{"compound": "vanadium on Hf's site in free-standing monolayer 1T-HfS2", "method": "HSE06", "remark": "a hybrid suits the metal reservoir poorly; a lower bound, as the guest's own compounds aren't counted; not checked against measurements", "energy of formation when neutral, hafnium-rich, taking vanadium from its bcc crystal [eV]": 2.60, "energy of formation when neutral, sulfur-rich, taking vanadium from its bcc crystal [eV]": -2.72}
{"compound": "chromium ad-atom on a free-standing single sheet of hexagonal BN", "method": "rev-vdW-DF2", "remark": "not checked against measurements", "ΔHf(q = 0) vs bcc Cr [eV]": 4.09}
{"compound": "Nb_W in free-standing monolayer 2H-WSe2 under 2% biaxial tensile strain", "method": "rev-vdW-DF2", "remark": "a carrier spreads over the cell; a lower bound, as the guest's own compounds aren't counted; not checked against measurements", "energy of formation when neutral, tungsten-rich, taking niobium from its bcc crystal [eV]": -0.91, "energy of formation when neutral, selenium-rich, taking niobium from its bcc crystal [eV]": -2.36}
{"compound": "Pt-site Ir in free-standing 1T-PtSe2 single layer", "method": "rev-vdW-DF2", "remark": "a lower bound, as the guest's own compounds aren't counted; not checked against measurements", "formation energy of the neutral defect under Pt-rich conditions, with μ_Ir referenced to fcc Ir [eV]": 0.89, "formation energy of the neutral defect under Se-rich conditions, with μ_Ir referenced to fcc Ir [eV]": 0.02}
{"compound": "O at the Se position paired with a vacancy of Se across the layer in a free-standing 2H-MoSe2 monolayer", "method": "rev-vdW-DF2", "remark": "not checked against measurements", "uncharged-defect formation energy (μ from O2 gas and solid Se) [eV]": 0.78}
{"compound": "W_ad on free-standing ML 2H-WS2", "method": "r2SCAN+rVV10", "remark": "the same atoms are lower as another defect; not checked against measurements", "ΔHf(q = 0) vs bcc W [eV]": 6.64, "zero-charge formation energy in W-rich growth conditions [eV]": 6.64, "zero-charge formation energy in S-rich growth conditions [eV]": 9.19}
{"compound": "Ti on S's site in free-standing monolayer 2H-MoS2", "method": "rev-vdW-DF2", "remark": "a lower bound, as the guest's own compounds aren't counted; not checked against measurements", "defect formation energy in the neutral charge state, Mo-rich limit, hcp Ti reference [eV]": 1.32, "defect formation energy in the neutral charge state, S-rich limit, hcp Ti reference [eV]": 2.66}
{"compound": "O adatom on freestanding monolayer 1T-PtS2", "method": "rev-vdW-DF2", "remark": "not checked against measurements", "E_form (neutral, from O2 gas) [eV]": -1.00}
{"compound": "adatom of H on the S face on free-standing monolayer WSSe (Janus 2H)", "method": "HSE06", "remark": "the same atoms are lower as another defect; not checked against measurements", "E_form (neutral, from H2 gas) [eV]": 1.88}
{"compound": "lithium interstitial embedded in the layer of an unsupported 2H-MoTe2 monolayer", "method": "rev-vdW-DF2", "remark": "the same atoms are lower as another defect; not checked against measurements", "ΔHf(q = 0) vs bcc Li [eV]": 1.47}
{"compound": "an adatom of Au on free-standing monolayer arsenene (buckled honeycomb)", "method": "r2SCAN+rVV10", "remark": "not checked against measurements", "zero-charge defect formation energy, bulk fcc gold reservoir [eV]": 2.07}
{"compound": "Zr on Hf's site in free-standing monolayer 1T-HfSe2", "method": "r2SCAN+rVV10", "remark": "not checked against measurements", "formation energy when neutral (from hcp Zr and hcp Hf) [eV]": -0.08}
{"compound": "vacancy of Te beside a vacancy of Te across the layer in free-standing monolayer 2H-WTe2", "method": "HSE06", "remark": "not checked against measurements", "E_f(q = 0), referenced to bulk Te [eV]": 4.10, "zero-charge formation energy in W-rich growth conditions [eV]": 3.71, "zero-charge formation energy in Te-rich growth conditions [eV]": 4.10}
{"compound": "free-standing puckered GeSe ML with O at one Se site", "method": "HSE06", "remark": "not checked against measurements", "uncharged-defect formation energy (μ from O2 gas and solid Se) [eV]": -1.19}
{"compound": "Al adatom on freestanding monolayer 1T-SnSe2", "method": "r2SCAN+rVV10", "remark": "depends on the cell's size; not checked against measurements", "zero-charge defect formation energy, bulk fcc aluminum reservoir [eV]": -0.55}
{"compound": "Si on an outer site of N in free-standing monolayer WSi2N4", "method": "rev-vdW-DF2", "remark": "depends on the cell's size; not checked against measurements", "formation energy when neutral (from diamond-structure Si and N2 gas) [eV]": 4.79}